Task: estimate the DFT (PBE) result for Li2ZnCdP2 [P-4m2] (-1% uniaxial strain along [100]).
Answer: lowest optical phonon at the zone centre (negative if imaginary) 85.73 cm⁻¹

Q: What does DFT (PBEsol) give for SiC7 [P-43m] (+2% biaxial strain in the (001) plane)?
A: The lowest optical phonon at the zone centre (negative if imaginary) is 515.5 cm⁻¹ and the mean electronic relative permittivity is 6.590.

Q: What does PBE+D3(BJ) give for trigonal tellurium [P3_121, trigonal] (uniaxial strain ε = +2% along [1-100])?
A: The lowest optical phonon at the zone centre (negative if imaginary) is 79.96 cm⁻¹.

Task: estimate the PBE+D3(BJ) result for B1 magnesium sulphide ((111) biaxial strain, ε = +2.25%).
Answer: lowest optical phonon at the zone centre (negative if imaginary) 231.3 cm⁻¹, mean electronic relative permittivity 5.431, long-wavelength refractive index (mean over directions) 2.330 and birefringence (extraordinary less ordinary index) -0.013
Experimentally, unstrained MgS (Fm-3m) has a refractive index of 2.271 (at 589 nm, 298 K). Experimentally, unstrained MgS (rock salt, Fm-3m) has an electronic permittivity of 5.1.

Task: estimate the RPBE+D3 result for CuPt-type In0.5Ga0.5P (at 4.5 GPa).
Answer: lowest optical phonon at the zone centre (negative if imaginary) 53.71 cm⁻¹

Q: What does PET-MAD-S 1.6 (machine-learned potential) give for ZrTiN2 [P-6m2] (-0.75% biaxial strain in the (0001) plane)?
A: The lowest optical phonon at the zone centre (negative if imaginary) is 210.0 cm⁻¹.

Q: What does DFT (PBEsol) give for IGZO (InGaZnO4) [R3m, rhombohedral]?
A: The lowest optical phonon at the zone centre (negative if imaginary) is 86.61 cm⁻¹.

Q: What does PET-OMAD-S (machine-learned potential) give for fluorite-type cobalt disilicide [Fm-3m, cubic] ((001) biaxial strain, ε = +0.75%)?
A: The lowest optical phonon at the zone centre (negative if imaginary) is 320.4 cm⁻¹.

Task: estimate the DFT-LDA result for Ag1 Br4 Cu3 [P-43m, cubic].
Answer: lowest optical phonon at the zone centre (negative if imaginary) 20.13 cm⁻¹

Task: estimate the DFT-LDA result for C2 Ge1 Ti1 [P6_3mc, hexagonal].
Answer: lowest optical phonon at the zone centre (negative if imaginary) 78.03 cm⁻¹

Task: estimate the DFT (PBEsol) result for Ba1 O6 Pb1 Ti2 [Amm2, orthorhombic].
Answer: lowest optical phonon at the zone centre (negative if imaginary) 35.33 cm⁻¹

Task: estimate the optB88-vdW result for Au3 Li1 [Pm-3m, cubic].
Answer: lowest optical phonon at the zone centre (negative if imaginary) 80.96 cm⁻¹

Task: estimate the PET-MAD-S 1.6 (machine-learned potential) result for cubic indium(III) nitride ((111) biaxial strain, ε = +3%).
Answer: lowest optical phonon at the zone centre (negative if imaginary) 422.3 cm⁻¹

Q: What does GFN1-xTB (tight binding) give for CuAu-I Ga0.5Al0.5As ((001) biaxial strain, ε = +1%)?
A: The lowest optical phonon at the zone centre (negative if imaginary) is 59.20 cm⁻¹.

Q: What does DFT (PBE) give for LaPd3Se4 [Pm-3n]?
A: The lowest optical phonon at the zone centre (negative if imaginary) is -28.61 cm⁻¹.

Q: What does MACE-MPA-0 (machine-learned potential) give for rock-salt YSe [Fm-3m] (-3% biaxial strain in the (001) plane, other dimensions held)?
A: The lowest optical phonon at the zone centre (negative if imaginary) is 171.2 cm⁻¹.

Q: What does Tersoff (force field) give for ordered Si0.5Ge0.5 [Imm2, orthorhombic] ((100) plane strained biaxially by -2.25%, remaining dimensions unchanged)?
A: The lowest optical phonon at the zone centre (negative if imaginary) is 152.3 cm⁻¹.

Q: What does DFT (PBE) give for skutterudite LaRu4As12?
A: The lowest optical phonon at the zone centre (negative if imaginary) is 61.44 cm⁻¹.

Q: What does MACE-MPA-0 (machine-learned potential) give for PZT 50/50 (Pb2ZrTiO6) [Pmm2, orthorhombic] ((001) plane strained biaxially by +1%, remaining dimensions unchanged) (remark: doubtful: it relaxed to a cell whose proportions differ from the given one's by over 8%)?
A: The lowest optical phonon at the zone centre (negative if imaginary) is 36.47 cm⁻¹.

Q: What does DFT (PBEsol) give for Ge7Si [P3m1] (+3% biaxial strain in the (0001) plane)?
A: The lowest optical phonon at the zone centre (negative if imaginary) is 48.33 cm⁻¹.

Task: estimate the PET-MAD-S 1.6 (machine-learned potential) result for a 2D slab of Hg1 Pb1 Se2 (in-plane strain: -0.75%, biaxial).
Answer: lowest optical phonon at the zone centre (negative if imaginary) 11.93 cm⁻¹

Task: estimate the MACE-MPA-0 (machine-learned potential) result for Ge1 In1 Se4 Y1 [I-4m2, tetragonal].
Answer: lowest optical phonon at the zone centre (negative if imaginary) -87.09 cm⁻¹

Q: What does DFT (PBEsol) give for tetragonal cesium superoxide ((001) biaxial strain, ε = -1.2%)?
A: The lowest optical phonon at the zone centre (negative if imaginary) is 142.0 cm⁻¹.

Task: estimate the PET-OMat-S (machine-learned potential) result for SrLiMnAs2 [I-4m2].
Answer: lowest optical phonon at the zone centre (negative if imaginary) 94.55 cm⁻¹

Task: estimate the PET-OMat-S (machine-learned potential) result for In3 Lu1 Mg1 Zn3 [P-4m2, tetragonal].
Answer: lowest optical phonon at the zone centre (negative if imaginary) 47.51 cm⁻¹

Task: estimate the DFT (r2SCAN) result for Cd2 Mg1 S1 Se2 [P-3m1, trigonal].
Answer: lowest optical phonon at the zone centre (negative if imaginary) 66.33 cm⁻¹

Q: What does rigid-ion Morse (force field) give for CaAl2ZrO6 [R32]?
A: The lowest optical phonon at the zone centre (negative if imaginary) is -218.2 cm⁻¹.

Task: estimate the DFT (PBEsol) result for Al4 As1 P2 Sb1 [Pmm2, orthorhombic].
Answer: lowest optical phonon at the zone centre (negative if imaginary) 67.72 cm⁻¹

Task: estimate the PBE+D3(BJ) result for Mo1 S1 Te1 [R3m, rhombohedral] ((0001) plane strained biaxially by +3%, remaining dimensions unchanged).
Answer: lowest optical phonon at the zone centre (negative if imaginary) 159.3 cm⁻¹

Q: What does optB88-vdW give for ordered InP0.5As0.5 [P-4m2, tetragonal] (at 2 GPa)?
A: The lowest optical phonon at the zone centre (negative if imaginary) is 52.48 cm⁻¹.

Q: What does DFT (PBEsol) give for hexagonal close-packed ruthenium metal ((10-10) biaxial strain, ε = -0.75%)?
A: The lowest optical phonon at the zone centre (negative if imaginary) is 210.4 cm⁻¹.

Task: estimate the PBE+D3(BJ) result for Sb2 Se2 Te1 [R3m, rhombohedral] ((0001) biaxial strain, ε = +1.5%).
Answer: lowest optical phonon at the zone centre (negative if imaginary) 50.42 cm⁻¹